Compound  Symmetry  Case  Method  Remark  Result
CdZn₂Te₃(100) surface  I4̄m2  8.8 Å thick  DFT (PBEsol)  -  surface energy 0.29 J/m²
Bi₂Sb₂SeSTe₄  -  neutral Te monovacancy (site 4 of 4) in a sheet, 20 atoms per supercell, pure elements as reference  MACE-MPA-0 (machine-learned potential)  -  defect formation energy 1.02 eV
ZnSiN₂ (zinc silicon nitride)  R3̄m  (112̄0) facet, 4.2 Å thick  DFT (PBE)  doubtful: it includes the strain energy of another functional's geometry  surface energy 2.24 J/m²
TiSi (titanium monosilicide)  Cmmm  Sc substitutional on Ti, 1/16 substitution  DFT (PBE)  -  lattice constant a 3.669 Å; lattice constant b 4.217 Å; lattice constant c 3.817 Å; mean distance from the doped site to its 12 nearest neighbours 2.825 Å; change in volume per atom 1.199 %
LiAg₃O₂  Ibam  neutral Li monovacancy, 24 atoms per supercell, pure elements as reference  DFT-LDA  doubtful: it includes the strain energy of another functional's geometry  defect formation energy 4.04 eV
nevskite (bismuth monoselenide)  -  Pb substitutional on Bi (site 1 of 3), 1/18 substitution  rev-vdW-DF2  -  calculated gap between filled and empty levels 0.000 eV
Ca8SCl15  Cm  close pair  MACE-MPA-0 (machine-learned potential)  doubtful: it includes the strain energy of another functional's geometry  interaction energy of the pair (negative for attraction) -0.945 eV
Cu3AsSe4  I-42m  Hg substituting for Cu (site 1 of 2), 1 in 12  WC  doubtful: it includes the strain energy of another functional's geometry  substitution energy 0.36 eV
rock-salt tin(II) telluride(001) surface  -  12.6 Å thick  PET-OMat-S (machine-learned potential)  -  surface energy 0.11 J/m²
Ga4Al2P3Sb2As  Cm  -  DFT-LDA  -  energy of formation -0.32 eV per atom
MoSSe  P3̄m1  -  vdW-DF-cx  doubtful: it includes the strain energy of another functional's geometry  energy of formation -0.89 eV per atom
Ti₂NbN₃  C2/m  -  DFT (PBEsol)  -  density of states within about 0.4 eV of the Fermi level 0.436 states/eV per atom
Al₃As₂Sb  P3m1  neutral Al monovacancy (next to 3 As and 1 Sb), 54 atoms per supercell, pure elements as reference  LAK  doubtful: it includes the strain energy of another functional's geometry  defect formation energy 3.50 eV
NiBr₂ (nickel(II) bromide)  -  S substitutional on Br in a sheet, 1/24 substitution  r2SCAN meta-GGA  -  net spin moment of the cell 23 μB; largest spin moment on one atom 1.536 μB
ordered GaTe₀.₅Se₀.₅  P3m1  sheet, 2-layer-thick film  PBE+D3(BJ)  -  cleavage energy 0.32 J/m²
SrRuO3  Cmcm  neutral H interstitial, 30-atom cell, from the pure elements  MACE-MPA-0 (machine-learned potential)  -  defect formation energy -0.32 eV